First-principles data

## LaGdAl4 [F-43m], (110) surface
DFT-r2SCAN results
WF: 3.78 eV

## fluorite-type PtIn₂, (331) face
r²SCAN+rVV10 results
WF: 4.38 eV

## DyPdAuSi₂ [I-4m2, #119], (112) face
DFT-r2SCAN results
WF: 4.43 eV

## CaMgAl [Imma], (103) surface
DFT-r2SCAN results
WF: 3.32 eV

## La₃Pt₈Ga₃ [Pnnm, #58], (110) face
r²SCAN+rVV10 results
WF: 4.07 eV

## Nb6RhAu [Pm-3], (211) surface
DFT-PBEsol results
WF: 4.11 eV

## Y₆RhAg₅ [Cmmm, #65], (100) face
DFT-r2SCAN results
WF: 3.26 eV

## VWO₄ [Pbcn, #60], (010) face
DFT-r2SCAN results
WF: 3.00 eV

## USnTe4 [Imm2], (010) surface
r²SCAN+rVV10 results
WF: 4.59 eV

## ZrGe [Pnma, #62], (211) face
DFT-r2SCAN results
WF: 3.78 eV

## Tm₂Ni₂In [Cmmm, #65], (061) face, spin-unpolarized
DFT-r2SCAN results
WF: 3.57 eV

## Ta2Mo5 [R-3m], (10-10) surface
DFT-r2SCAN results
WF: 3.99 eV

## Mg4CdTl3 [P4/mmm], (104) surface
DFT-r2SCAN results
WF: 3.85 eV

## SrYPd₂ [P4/mmm, #123], (102) face
r²SCAN+rVV10 results
WF: 2.93 eV

## TiAu₄ [I4/m, #87], (110) face
DFT-r2SCAN results
WF: 4.98 eV

## YIrCd₂ [Cmcm, #63], (010) face
DFT-r2SCAN results
WF: 3.24 eV

## Hf₆CO₂ [P-31m, #162], (0001) face
DFT-r2SCAN results
WF: 3.99 eV

## Tb₅Ge₃C [P6₃/mcm, #193], (0001) face
DFT-r2SCAN results
WF: 2.58 eV

## MgHfSb [I4/mmm, #139], (001) face
DFT-r2SCAN results
WF: 3.42 eV

## Y₆Al₃O₂ [I4/mmm, #139], (001) face
r²SCAN+rVV10 results
WF: 2.97 eV

## CaMgSi [Pnma, #62], (102) face
DFT-PBEsol results
WF: 3.08 eV

## NbCoSi [Pnma, #62], (112) face, spin-unpolarized
DFT-r2SCAN results
WF: 4.55 eV

## A15 Mo₃Ir, (210) face
DFT-PBEsol results
WF: 4.58 eV

## TmNiSn [Pnma, #62], (210) face, spin-unpolarized
r²SCAN+rVV10 results
WF: 3.82 eV

## Y₃NiRh [P2₁/m, #11], (001) face, spin-unpolarized
DFT-r2SCAN results
WF: 2.84 eV

## γ-ZrNiH₃, (041) face, spin-unpolarized
DFT-r2SCAN results
WF: 4.15 eV

## CaGaP [Pnma, #62], (210) face
DFT-r2SCAN results
WF: 3.54 eV

## alpha-NbPt₃, (021) face
r²SCAN+rVV10 results
WF: 5.13 eV

## Pd₅InAl₂ [I4/mmm, #139], (101) face
DFT-r2SCAN results
WF: 4.50 eV

## Hf₂Ta₂Al₃ [P6/mmm, #191], (21-31) face
DFT-r2SCAN results
WF: 4.08 eV

## Zr₃C₂ [Fddd, #70], (013) face
DFT-r2SCAN results
WF: 3.38 eV

## Pt2PdSi [Cmcm], (130) surface
DFT-r2SCAN results
WF: 5.21 eV